We ran harmonic transition-state theory on r²SCAN+rVV10//rev-vdW-DF2 on NH3* + I* → NH2* + HI* on Al/Cu-terminated θ-CuAl2(101) (remark: the same calculation in rev-vdW-DF2 missed its lab check on barriers; only an estimate, as no saddle converged) and found that its log10 of the forward rate constant in s⁻¹ (200 °C, per site at unit coverages) is -4.2, its log10 of the forward rate constant in s⁻¹ (300 °C, per site at unit coverages) is -1.2, its log10 of the forward rate constant in s⁻¹ (400 °C, per site at unit coverages) is 0.8 and its log10 of the backward rate constant in s⁻¹ (300 °C, per site at unit coverages) is 10.6.

We ran optB88-vdW on rev-vdW-DF2 geometries on an ordered monolayer of the carboxylic acid C3H6O2 (R-COOH → RCOO* + ½ H2, R = ethyl) on bare Ir(111) (remark: this kind of calculation missed its lab check) and found that its packing density with the lowest energy per molecule (out of 3.93, 4.49 and 5.24) is 4.49 molecules/nm².

We ran RPBE on TiSi2 (space group Cmcm) (C49 structure, axes a < c < b, in shear on (010) along [001], other stresses relaxed) (remark: the same calculation in r2SCAN missed its lab check) and found that its ideal shear strength (first peak of the true stress) is 14.4 GPa.

We ran transition-state theory on PBEsol with r²SCAN+rVV10's prefactor on a single Rh adatom at a triangular-microfacet step edge (B step) on the (111) face of Au (remark: the same calculation in r2SCAN+rVV10 missed its lab check on barriers; the adatom is metastable, as it's lower once it enters or rearranges the surface; functionals disagree on its spin) and found that its rate per path of descending the step by a hop (25 °C) is 0.057 s⁻¹, its rate per path of descending the step by a hop (100 °C) is 32 s⁻¹, its rate per path of descending the step by a hop (250 °C) is 43000 s⁻¹ and its rate per path of descending the step by a hop (400 °C) is 2.3e+06 s⁻¹.